{"compound": "non-crystalline HfAl2O5", "system": "reaction Hf-O + H2 → Hf-H + H-O of one molecule with one Hf-O bond, at a 2 Å Hf–O bond taken as representative, attacked Hf coordinated to 7 O, leaving O to 1 Al and 2 Hf at angles of 103° and 121° to the bond, IS with the molecule adjacent", "method": "r²SCAN+rVV10", "remark": "a learned potential made the glass", "leaving-group distance d(Hf–O_lg) at the attacked Hf [Å]": 1.99, "Hf–H attack distance (target atom to the attacking atom of the molecule) [Å]": 3.42, "distance of the transferred hydrogen from the incoming molecule's attacking hydrogen [Å]": 0.75, "distance d(O–H) between the leaving and transferred atoms [Å]": 2.67}